Simulation summary

According to PET-OMat-S (machine-learned potential), AgCuBr2 [P3m1] (+1.5% biaxial strain in the (0001) plane) has an elastic strain energy of 1.441 meV/atom and an average in-plane normal stress (+ tensile, − compressive) of 0.583 GPa. According to DFT (r2SCAN), RuCuAl4 [Cmmm] has a longest center-to-vertex distance in the Al coordination polyhedron of 3.136 Å. According to DFT (PBE), MoCoSi [P-62m] ([11-20] axis strained uniaxially by -0.75%) has a near-Fermi-level density of states (DOS, window half-width ≈ 0.2 eV) of 1.129 states/eV per atom, an elastic strain energy of 0.663 meV/atom and an axial stress under uniaxial loading (tensile positive) of -2.056 GPa. At the DFT (PBE) level, Cd6TeS2Se3 [C2] shows a harmonic mean of the directional hole effective masses of 0.171 m_0.